Computed values

We ran transition-state theory on optB88-vdW//r2SCAN+rVV10 on tris(tert-butoxy)(hydroxy)silane adsorbed on amorphous SiO$_{2}$ with 4.1 OH/nm² (1.45 nm² cell) (remark: not checked against measurements; one patch of a glass that a learned potential made; the slab has a lower form) and found that its Arrhenius activation energy of molecular desorption (250 °C) is 1.78 eV, its log10 of the rate constant of molecular desorption in s⁻¹ (150 °C) is -1.4, its log10 of the rate constant of molecular desorption in s⁻¹ (250 °C) is 2.7, its log10 of the rate constant of molecular desorption in s⁻¹ (350 °C) is 5.4 and its log10 of the rate constant of molecular desorption in s⁻¹ (450 °C) is 7.4.